A Ga atom (bonded to 4 O; 3.84 Å from the defect) at an O vacancy holding two H (charge +2; as one H on metal and a hydroxyl; the missing O was bonded to 2 Ga and 1 Zn; nearest metals Ga at 1.8 Å, Ga at 1.9 Å, Zn at 2.6 Å, Ga at 2.9 Å and Ga at 3.7 Å) in amorphous InGaZnO_x (In/Ga/Zn molar ratio 1/4/1) was studied in r²SCAN (remark: such values missed their lab check; a learned potential made the glass), where its C_Q(⁷¹Ga) equals 21.1 MHz and its EFG asymmetry parameter η equals 0.70.